First-principles data

a-InGaZnO$_{4}$ model prepared by cooling at 3 K/ps, Ga atom (with a share of the trapped electrons; neighbours O at 1.86, 1.89 and 2.14 Å; nearest metal Zn at 2.49 Å; 1.63 Å from the defect) at an O vacancy (charge 0; the missing O was bonded to 1 In, 1 Ga and 2 Zn; nearest metals Ga at 1.6 Å, Zn at 1.9 Å, Zn at 2.5 Å, In at 2.5 Å and Ga at 3.5 Å) by HSE06 ΔSCF on r²SCAN geometries (remark: not checked against measurements; a learned potential made the glass) => core-level Ga 2p binding-energy shift (relative to its element's mean in the defect-free film) -0.99 eV